First-principles data

Within PET-OMAD-S (machine-learned potential), CN2Nb2Ta (Immm) is found to have a lowest zone-centre optic mode frequency (negative when imaginary) of 95.02 cm^-1. BiKMg (P4/nmm) was studied in PBEsol, where its lowest zone-centre optic mode frequency (negative when imaginary) equals 54.07 cm^-1. Within SevenNet-l3i5 (machine-learned potential), lithium magnesium germanate (C2/m) is found to have a lowest zone-centre optic mode frequency (negative when imaginary) of 190.9 cm^-1. BaB6 (Pm-3m) (-3.6% biaxial strain in the (110) plane, other dimensions held) was studied in PBEsol, where its lowest zone-centre optic mode frequency (negative when imaginary) equals 192.5 cm^-1.